Simulation summary

SiH3(NMe2) adsorbed on fluorinated wurtzite ZnO(10-10), with 11.9 F per nm², intact molecule, surface coverage 0.75 nm^-2 by r2SCAN+rVV10 (remark: the surface is metastable, as it has a lower form; at best metastable, as a reacted form is lower in r2SCAN+rVV10; a bond of the surface opens) => minimum N-Zn distance between adsorbate N and surface Zn 2.04 angstrom, largest change in d(Si–N) from the free to the adsorbed molecule 0.079 angstrom, largest change in d(C–N) from the free to the adsorbed molecule 0.038 angstrom, largest change in d(Si–H) from the free to the adsorbed molecule -0.011 angstrom
NH2 adsorbed on amorphous InGaZnO4 with 6.9 OH per nm², coverage 0.86 per nm², intact by r2SCAN+rVV10 (remark: one small patch, and a learned potential made the glass; the surface is metastable, as it has a lower form; a bond of the surface opens) => minimum N-Zn distance between adsorbate N and surface Zn 1.99 angstrom, d_min(H···O) for N-H···O hydrogen bonds donated by the adsorbate 1.73 angstrom, largest change in d(N–H) from the free to the adsorbed molecule 0.025 angstrom